crystal & space group & system & theory & remark & result \\
\hline
HfCrRuAl & F-43m & spins up-up-down-down & PBEsol & - & largest local magnetic moment (spin contribution) 2.456 Bohr magnetons; magnetic energy difference ΔE vs. the FM-start calculation 170.4 meV per Cr atom; N(E) within ~0.4 eV of E$_{F}$ 0.532 states/eV per atom \\
rhombohedral CdB$_{2}$GeO$_{6}$ & R$\bar{3}$, no. 148 & - & HLE16 & doubtful & direction-averaged hole mass m$_{h}$ (harmonic mean) 2.450 m_e \\
tetragonal Cd-Sc-Zr compound CdSc$_{2}$Zr & P4/mmm, no. 123 & +2.25% (001) biaxial strain & r²SCAN & doubtful & strain energy per atom 4.764 meV atom⁻¹ \\
C5N4 & R3c & +2.25% shear strain between [1-100] and [11-20] & DD-RSH-CAM & - & theoretical smallest direct gap 10.29 eV \\
In5PAs4 & Imm2 & - & r²SCAN & - & distance from P to its farthest first-shell neighbor 2.585 angstrom \\
NbTi2O6 & P-31m & - & MACE-MPA-0 (machine-learned potential) & - & softest optical mode frequency at q = 0 (negative if unstable) 25.67 cm⁻¹ \\
LuAsO4 & P4/nbm & - & SevenNet-l3i5 (machine-learned potential) & - & ΔE$_{f}$ -2.33 eV per atom \\
tetragonal sodium gallium silicide NaGaSi & P4/nmm, no. 129 & - & PBEsol & doubtful & N(E) within ~0.2 eV of E$_{F}$ 0.128 states/eV per atom \\